First-principles data

Nb at the coincidence interface of Rh(111) with O-terminated α-quartz SiO2(0001), substituting for Rh 0.3 Å from the interface plane, one solute atom per 0.81 nm², matched at 13:4 surface cells, rotated by 13.9°, SiO2 strained by -1.5% and -1.5% by r2SCAN meta-GGA (remark: not checked against measurements; an idealized interface, with no sites tried inside the SiO2; may depend strongly on the coverage) → segregation energy from a substitutional site in bulk Rh (negative if bound) -1.26 eV